Within LDA, perovskite-type BaTiO3 in which calcium replaces 6 of the barium atoms in 8 formula units (single quasirandom atomic arrangement, relaxed to σ_ij = 0) (remark: not checked against measurements; the perovskite cell's tilts and polarity may come from its cation order) is found to have an energy relative to 0.25 perovskite BaTiO3 + 0.75 perovskite CaTiO3 of 128.1 meV per formula unit.